According to HSE12s, ordered Ba2AsCl0.5Br0.5 (P2/m) (lattice parameters set to Sr4As2ClBr values) has a computed electronic band gap of 1.25 eV.
At the HSE06 hybrid DFT level, Cd1 Ga1 Sb1 Te1 (R3m) ((0001) biaxial strain, ε = +0.75%) shows a computed electronic band gap of 0.53 eV.
At the HSE12s level, MnP-type PtGe (Pnma) (-3% biaxial strain in the (001) plane) shows a computed electronic band gap of 0.00 eV. In the lab, unstrained PtGe (B31, Pnma) shows a band gap of 0 eV (a metal, no gap).
According to HSE06 hybrid DFT, LiNbO3-type MgTiO3 (R3c) ((10-10) biaxial strain, ε = +2%) has a computed electronic band gap of 5.10 eV. Experimentally, unstrained MgTiO3 (R-3) has a band gap of 3.7 eV (298 K).
At the revTPSS level, Y2 Zn1 (P4/mmm) shows a computed electronic band gap of 0.00 eV.
At the HSE06 hybrid DFT level, Ge1 O4 Pt1 (Cmmm) shows a computed electronic band gap of 1.22 eV.
According to HSE06 hybrid DFT, ordered TiS0.5Se1.25Te0.25 (P3m1) has a computed electronic band gap of 0.00 eV.
According to vdW-DF2, Al1 Au1 Sc2 (P4/mmm) has a computed electronic band gap of 0.00 eV.
According to DFT (PBEsol), Pb1 S1 Te3 Zn3 (R3m) (lattice parameters set to HgZn3STe3 values) has a computed electronic band gap of 0.58 eV.
At the r2SCAN meta-GGA level, Hg2SSe (R3m) (on the lattice of Cd2SSe) shows a computed electronic band gap of 0.00 eV.
According to r2SCAN meta-GGA, Pd2 Ti1 (I4/mmm) (ε_[001] = -1%, uniaxial) has a computed electronic band gap of 0.00 eV.
At the DD-PBE0 level, YSc2In2N5 (Cm) (+1.5% biaxial strain in the (001) plane) shows a computed electronic band gap of 2.02 eV.
At the HISS+SOC level, ordered Cd0.5Mg0.5Se0.25Te0.75 (P3m1) (+3% shear deformation between [1-100] and [11-20]) shows a computed electronic band gap of 2.04 eV.
According to HSE06 hybrid DFT, Cl4 Cs2 F2 Mn1 (I4/mmm) has a computed electronic band gap of 2.13 eV.
At the LDA (VWN) level, Ga1 Li2 (Cmcm) (ε_[010] = -1%, uniaxial) shows a computed electronic band gap of 0.00 eV.
At the HSE06 hybrid DFT level, Al1 H1 P1 Rb1 (P63mc) ((0001) biaxial strain, ε = +1.5%) shows a computed electronic band gap of 3.00 eV.
According to Hartree-Fock, N6 Zn1 (P21/c) ((001) in-plane biaxial strain of +2%, no out-of-plane cell relaxation) has a computed electronic band gap of 12.55 eV.
At the HISS level, Br6 Mn1 Sn1 (R-3) shows a computed electronic band gap of 2.87 eV.
At the HSE06 hybrid DFT level, AgBiF4 (I41/amd) (+0.8% biaxial strain in the (001) plane) shows a computed electronic band gap of 4.97 eV.
At the PBE0+SOC level, F4 Lu1 S4 Sc3 (I4mm) shows a computed electronic band gap of 2.39 eV.
At the HSE06 hybrid DFT level, ordered In0.4Ga0.2Al0.4As (R3m) shows a computed electronic band gap of 1.00 eV.
At the LAK level, ordered Hf0.5Zr0.5RuSb (P-4m2) shows a computed electronic band gap of 0.00 eV.
According to HSE06 hybrid DFT, Cu1 O3 V1 (Cmcm) (remark: doubtful) has a computed electronic band gap of 1.32 eV.
According to r2SCANh, Fr1 Nb1 S4 Tl2 (I-42m) has a computed electronic band gap of 3.42 eV.